First-principles data

Formula  Symmetry  System  Theory  Remark  Result
trigonal Ca₂TeCl₂  P3̄m1, #164  -  GLLB-SC  doubtful  hole effective mass (harmonic mean over directions) 0.693 m0
rhombohedral KScIn₂Br₆  R3, #146  -  DFT-HSE06  -  E_form -1.49 eV atom⁻¹
rhombohedral CaYSbS  R3m, #160  -  DFT-PBEsol  -  average DOS within approximately ±0.2 eV of the Fermi level 0.158 states/eV per atom; average band velocity magnitude at E_F 4.418 10⁵ m/s; G_Hill 34.41 GPa; isotropic Young's modulus in the Voigt–Reuss–Hill (VRH) scheme 85.65 GPa; elastic stiffness constant C11 93.22 GPa; elastic stiffness constant C12 30.63 GPa
monoclinic HfZrTiS₆  Cm, #8  under uniaxial strain of -1.2% in the [010] direction  rVV10  -  lowest zone-center optical phonon frequency (negative if imaginary) -80.63 1/cm
cubic MnFeNiGa  F4̄3m, #216  -  DFT-r2SCAN  -  average volume per atom 11.7 Å³ per atom
tetragonal LaAu₂Cu₂  I4/mmm, #139  -  DFT-r2SCAN  -  average volume per atom 19.8 Å³ per atom
rhombohedral Pb₂SeBr₂  R3̄m, #166  -  DFT (LDA)  doubtful  static dielectric constant 30.0
monoclinic MoPt₂S₆  C2/m, #12  -  DFT-HSE06  -  maximum spin magnetic moment on a single atom 1.550 μ_B
TiV2MoO6  R3  -2.4% biaxial strain in the (11-20) plane  DFT-r2SCAN  doubtful: the cells may be in different spin or electronic states, so their differences needn't come from the stated change  maximum spin magnetic moment on a single atom 1.827 μ_B; elastic strain energy 9.763 meV per atom
tetragonal AgSn₃  P4/mmm, #123  -  DFT-PBEsol  -  bulk modulus K 59 GPa
SrCdAsI  R-3m  +2% biaxial strain in the (0001) plane, other dimensions held  HSE06+D3(BJ)  without LO-TO splitting  top zone-centre optical mode 185 1/cm
triclinic NSe₂O  P1̄, #2  1 GPa  r2SCAN+D3(BJ)  without LO-TO splitting  top zone-centre optical mode 851 1/cm